DFT results

With EAM (force field), we obtain for a L10 AuCu(110) slab (12.0 Å slab) a surface energy γ of 1.42 J/m². With PBE+D3(BJ), we obtain for a sheet of MgHgI4 (P2_1/m) (2 ML) an electron affinity χ of 4.38 eV. Calculations on a beta-germanium(IV) nitride(0001) slab (P6_3/m) (6.2 Å slab) with PBEsol+D3(BJ) yield an electron affinity χ of 5.01 eV. Calculations on a sheet of MnFeTe2 (P-4m2) (2 ML) with DFT-LDA yield a work function φ of 4.45 eV. Calculations on a neutral missing S atom (v_S) (next to 1 P) in a sheet of Mn2PAsS6 (30-atom host supercell, chemical potentials taken from the elemental phases) with PET-OMat-S (machine-learned potential) yield a formation energy E_f of 0.96 eV. With DFT (PBEsol), we obtain for a neutral missing Ge atom (v_Ge) (site 4 of 6) in Ge3C (P3m1) (32-atom supercell, C-rich conditions) a formation energy E_f of 0.61 eV. With LAK, we obtain for Hf2SSeTe2 (P3m1) (remark: doubtful: the average over energy may be far from the value at the Fermi level itself, and can even change the other way) an average DOS within approximately ±0.4 eV of the Fermi level of 0.225 states/eV per atom. With r2SCAN meta-GGA, we obtain for a Ta3MoCo2(110) slab (Fmm2) (4.2 Å slab) a work function φ of 4.14 eV.